[r²SCAN with semicore states] amorphous Ga-Zn-O with Ga:Zn = 2:1, Ga atom (bonded to 4 O at 1.83 to 1.92 Å), defect-free, melt-quenched sample 5 (remark: such values missed their lab check; a learned potential made the glass): quadrupole coupling C_Q of ⁷¹Ga = -26.1 MHz
[HSE06 on r²SCAN geometries] amorphous In-Ga-Zn oxide (In:Ga:Zn = 1:4:1), Ga atom (bonded to 5 O; 3.98 Å from the defect) at an O vacancy holding one H (charge +1; as H on metal; the missing O was bonded to 1 In, 1 Ga and 1 Zn; nearest metals Ga at 1.9 Å, In at 2.1 Å, Zn at 2.2 Å, Ga at 3.5 Å and Zn at 3.6 Å) (remark: such values missed their lab check; a learned potential made the glass; the sign means little, as η is near 1): quadrupole coupling C_Q of ⁷¹Ga = -19.2 MHz
[HSE06 on r²SCAN geometries] amorphous Ga-Zn-O with Ga:Zn = 5:1, Ga atom (bonded to 4 O; 3.19 Å from the defect) at an O vacancy holding two H (charge +2; as one H on metal and a hydroxyl; the missing O was bonded to 3 Ga; nearest metals Ga at 1.8 Å, Ga at 2.0 Å, Ga at 2.2 Å, Ga at 3.1 Å and Zn at 3.6 Å) (remark: such values missed their lab check; a learned potential made the glass; the sign means little, as η is near 1): quadrupole coupling C_Q of ⁷¹Ga = -18.8 MHz
[HSE06 on r²SCAN geometries] amorphous In-Ga-O with In:Ga = 1:2, Ga atom (bonded to 5 O and 1 H; to 5 O without the defect; 2.11 Å from the defect) at an O vacancy with one H 4.3 Å away (charge +1; as H on metal; the missing O was bonded to 1 In and 2 Ga; the metals nearest to the vacant site are Ga at 1.9 Å, In at 2.0 Å, Ga at 2.3 Å, In at 2.9 Å and Ga at 3.5 Å) (remark: such values missed their lab check; a learned potential made the glass): quadrupole coupling C_Q of ⁷¹Ga = -20.7 MHz
[DFT (r2SCAN)] amorphous In-Ga-O with In:Ga = 1:5, Ga atom (neighbours O at 1.82, 1.84, 1.85 and 1.87 Å; nearest metal In at 3.11 Å; 2.11 Å from the defect) at an O vacancy (charge +2; the missing O was bonded to 4 Ga; nearest metals Ga at 2.1 Å, Ga at 2.3 Å, Ga at 2.4 Å, Ga at 2.7 Å and Ga at 3.1 Å) (remark: such values missed their lab check; a learned potential made the glass; includes a lasting rearrangement of the glass): quadrupole coupling C_Q of ⁷¹Ga = 21.3 MHz, field-gradient asymmetry η = 0.70
[LAK on r²SCAN geometries] amorphous Ga-Zn-O with Ga:Zn = 1:1, Ga atom (bonded to 4 O; 3.31 Å from the defect) at an O vacancy (charge 0; the missing O was bonded to 1 Ga and 3 Zn; nearest metals Zn at 1.6 Å, Zn at 1.6 Å, Zn at 1.9 Å, Ga at 2.2 Å and Ga at 3.2 Å) (remark: such values missed their lab check; a learned potential made the glass): quadrupole coupling C_Q of ⁷¹Ga = -7.2 MHz
[DFT (r2SCAN)] amorphous In-Ga-Zn-O (In:Ga:Zn = 2:3:1), Ga atom (bonded to 4 O; to 5 O without the defect; 2.06 Å from the defect) at an O vacancy holding one H (charge +1; as H on metal; the missing O was bonded to 1 In, 1 Ga and 2 Zn; nearest metals Zn at 1.9 Å, Zn at 2.0 Å, Ga at 2.1 Å, In at 2.4 Å and In at 3.3 Å) (remark: such values missed their lab check; a learned potential made the glass): quadrupole coupling C_Q of ⁷¹Ga = 45.3 MHz, field-gradient asymmetry η = 0.18
[DFT (r2SCAN)] amorphous Ga₂O₃, Ga atom (bonded to 4 O; 3.31 Å from the defect) at interstitial H (charge +1; as a hydroxyl; nearest metals Ga at 2.3 Å, Ga at 2.3 Å, Ga at 2.5 Å, Ga at 2.5 Å and Ga at 3.1 Å) (remark: such values missed their lab check; a learned potential made the glass): quadrupole coupling C_Q of ⁷¹Ga = 14.7 MHz, field-gradient asymmetry η = 0.65
[DFT (r2SCAN)] amorphous In-Ga-Zn-O (In:Ga:Zn = 1:2:1), Ga atom (bonded to 4 O and 1 H; to 4 O without the defect; 2.20 Å from the defect) at an O vacancy with one H 3.5 Å away (charge -1; as H on metal; the missing O was bonded to 1 In and 2 Ga; the metals nearest to the vacant site are In at 1.5 Å, Ga at 1.7 Å, In at 2.6 Å, Ga at 2.9 Å and Ga at 3.2 Å) (remark: such values missed their lab check; a learned potential made the glass; metals trap two of the electrons, and in HSE06 such forms are almost never as stable as charge +1): quadrupole coupling C_Q of ⁷¹Ga = 27.4 MHz, field-gradient asymmetry η = 0.81
[LAK on r²SCAN geometries] amorphous In-Ga-O with In:Ga = 1:1, Ga atom (bonded to 4 O at 1.82 to 1.95 Å), defect-free, melt-quenched sample 5 (remark: such values missed their lab check; a learned potential made the glass): quadrupole coupling C_Q of ⁷¹Ga = 25.4 MHz